We ran r2SCAN on an Al dangling bond (backed by three N) with Mg in place of the Al near the interface of Si3N4 on the polar faces of Al0.25Ga0.75N (0.7 Å into the Al0.25Ga0.75N from interface 1, the metal face, (0001), of Al0.25Ga0.75N against Si3N4) (remark: one site in one model; one charge is only metastable; the same calculation in HSE06 missed its lab check) and found that its transition level above valence band of Al0.25Ga0.75N (0/-1) is 3.52 eV.
When an Al vacancy near the SiO<sub>2</sub>/Al<sub>0.25</sub>Ga<sub>0.75</sub>N interface, polar faces of Al<sub>0.25</sub>Ga<sub>0.75</sub>N (at 5.8 Å into Al<sub>0.25</sub>Ga<sub>0.75</sub>N off interface 1, the Al<sub>0.25</sub>Ga<sub>0.75</sub>N (0001) metal-polar face bordering SiO<sub>2</sub>, with bonds to 4 N) is calculated with r2SCAN (remark: one site in one model; not converged with the cell's size; the same calculation in HSE06 missed its lab check), the transition level above valence band of Al0.25Ga0.75N (-1/-2) is 1.40 eV.
We ran TASK on a near-interface interstitial H atom in the Al<sub>2</sub>O<sub>3</sub>-on-Al<sub>0.25</sub>Ga<sub>0.75</sub>N(0001) stack (4.6 Å into amorphous Al<sub>2</sub>O<sub>3</sub> from interface 2, N face (000-1) of Al<sub>0.25</sub>Ga<sub>0.75</sub>N against Al<sub>2</sub>O<sub>3</sub>, bonded to 1 O at charge +1 and to 1 Al at charge -1) (remark: one site in one model; its depth differs with its charge; the same calculation in HSE06 missed its lab check) and found that its transition level above valence band of Al0.25Ga0.75N (+1/-1) is 2.62 eV.